compound & space group & system & functional & remark & result \\
\hline
W4SSe7 & Cm & +1.5% uniaxial strain along [100] & PBE+D3(BJ) & - & lattice constant a 26.46 Å; lattice constant b 3.262 Å; lattice constant c 5.650 Å; density 9.220 g/cm³; mean distance to the nearest neighbour 2.504 Å; shortest distance from Se to its first shell of neighbours 2.532 Å \\
GeSn$_{5}$N$_{8}$ & Pm & [001], [010] shear strain component = +4.5% & PBE+D3(BJ) & - & calculated band gap 0.20 eV \\
AlIn$_{2}$YN$_{4}$ & I4/mmm & - & MACE-MPA-0 (machine-learned potential) & - & volume 12.5 Å³/atom \\
Ta$_{5}$Hf$_{2}$N$_{7}$ & C2/m & - & PBE & - & density 14.61 g/cm³; mean distance to the nearest neighbour 2.201 Å; lattice constant a 10.43 Å; lattice constant b 3.124 Å; lattice constant c 9.524 Å; β of the conventional cell 95.17 ° \\
GeBiSbS$_{4}$ & I-4m2 & - & PBE & - & density 5.197 g/cm³; mean distance to the nearest neighbour 2.757 Å; lattice constant a 5.569 Å; lattice constant c 10.96 Å; mean distance from the S site to its first shell of neighbours 2.776 Å \\
NiTi$_{2}$ZrSi$_{4}$ & Pm & - & PBEsol & - & mean distance from the Ni site to its 6 nearest neighbours 2.478 Å \\
cubic perovskite AlLaO$_{3}$ & - & +2% (111) biaxial strain, out-of-plane dimension fixed & PET-OMat-S (machine-learned potential) & - & energy relative to the unstrained cell 12.64 meV/atom; mean in-plane stress, positive in tension 8.737 GPa \\
MnSbSe$_{2}$I & C2/m & ferromagnetic (001) planes stacked antiferromagnetically & WC & doubtful: it includes the strain energy of another functional's geometry & energy relative to the ferromagnetic start -52.86 meV per Mn atom \\
Zn$_{9}$Cd & Amm2 & +1.5% (001) biaxial strain & SevenNet-0 (machine-learned potential) & - & energy relative to the unstrained cell 0.686 meV/atom; mean in-plane stress, positive in tension 0.410 GPa \\
B$_{4}$N$_{3}$P & P-43m & - & r2SCAN+D3(BJ) & - & volume 7.3 Å³/atom \\
TaSiCSn & Pmm2 & - & PBE & doubtful & density of states within about 0.2 eV of the Fermi level 0.543 states/eV per atom \\
cubic spinel In$_{2}$CdO$_{4}$ & - & +2.4% (001) biaxial strain & PBE & - & mean in-plane stress, positive in tension 3.058 GPa \\